Calculated properties

formula; system; theory; remark; stable charge with the Fermi level at the VBM of amorphous In3GaZn2O8 [e]; stable charge with the Fermi level at the CBM of amorphous In3GaZn2O8 [e]
interstitial O near the interface of amorphous HfO2 on amorphous In3GaZn2O8; 0.9 Å into the amorphous HfO2 from interface 1, bonded to 2 Hf + 1 O at charge +1, bonded to 1 Hf + 1 In + 1 Zn at charge -2; HISS; "one site in one model; shallow levels aren't counted"; 1; -2